Simulation summary

1. Sc5In3 in No. 193: r²SCAN mean Bader basin volume (Sc) 15.1 Å³, mean Bader basin volume (In) 38.5 Å³
2. BaMgZn2Ga2 in No. 164: r²SCAN mean Bader basin volume (Ba) 29.3 Å³, mean Bader basin volume (Mg) 6.6 Å³, mean Bader basin volume (Zn) 22.4 Å³, mean Bader basin volume (Ga) 26.0 Å³
3. Hf3NiRu2 in No. 123: r²SCAN mean Bader basin volume (Hf) 13.3 Å³, mean Bader basin volume (Ni) 17.4 Å³, mean Bader basin volume (Ru) 21.0 Å³
4. BaLa2Ag in P4mm: r²SCAN mean Bader basin volume (Ba) 35.8 Å³, mean Bader basin volume (La) 40.1 Å³, mean Bader basin volume (Ag) 35.2 Å³
5. NaYbMo2O8 in No. 82: r²SCAN mean Bader basin volume (Na) 7.8 Å³, mean Bader basin volume (Yb) 12.0 Å³, mean Bader basin volume (Mo) 9.5 Å³, mean Bader basin volume (O) 13.6 Å³
6. BaAl2Si2 in No. 62: r²SCAN mean Bader basin volume (Ba) 26.6 Å³, mean Bader basin volume (Al) 9.7 Å³, mean Bader basin volume (Si) 35.6 Å³
7. BaYIn2 in No. 123: r²SCAN mean Bader basin volume (Ba) 30.4 Å³, mean Bader basin volume (Y) 19.1 Å³, mean Bader basin volume (In) 39.3 Å³
8. Ag5Cl2F5 in No. 2: r²SCAN mean Bader basin volume (Ag) 17.4 Å³, mean Bader basin volume (Cl) 23.0 Å³, mean Bader basin volume (F) 13.2 Å³
9. Ti3Nb3Si4 in No. 38: r²SCAN mean Bader basin volume (Ti) 11.2 Å³, mean Bader basin volume (Nb) 16.0 Å³, mean Bader basin volume (Si) 18.2 Å³
10. CaIr2B2 in No. 70: r²SCAN mean Bader basin volume (Ca) 13.0 Å³, mean Bader basin volume (Ir) 21.2 Å³, mean Bader basin volume (B) 9.0 Å³
11. TaAlB4 in No. 191: r²SCAN mean Bader basin volume (Ta) 11.9 Å³, mean Bader basin volume (Al) 4.2 Å³, mean Bader basin volume (B) 9.2 Å³
12. Ca4PtCu3 in No. 25: r²SCAN mean Bader basin volume (Ca) 15.6 Å³, mean Bader basin volume (Pt) 35.8 Å³, mean Bader basin volume (Cu) 29.6 Å³